| Crystal | Symmetry | Method | Result | measured |
|---|---|---|---|---|
| alpha-B2O3 | - | r2SCAN+rVV10 | ΔHf -2.6 eV per atom | formation enthalpy -1272 kJ/mol (hexagonal) |
| Be2BaAs2 | I4/mcm | DFT (r2SCAN) | volume per atom 24 Å3/atom | - |
| K2CoSe2 | Ibam | r2SCAN+rVV10 | total magnetic moment per atom 0.0 μB/atom | - |
| CrB-type YGe | - | the RPA on formation and cohesion (on PBEsol's orbitals) | RPA-calculated E_form -0.96 eV per atom; cohesive energy in the random-phase approximation 4.80 eV per atom | - |